Computed values

Task: estimate the DFT (r2SCAN) result for Ga4AlP2As3 (Imm2) (-1.2% biaxial strain in the (010) plane).
Answer: hole eff. mass (directional harmonic avg.) 0.213 m_e, median optical transition energy E_med 4.739 eV, total energy per atom referenced to zero strain 3.606 meV atom⁻¹ and average in-plane normal stress (+ tensile, − compressive) -2.163 GPa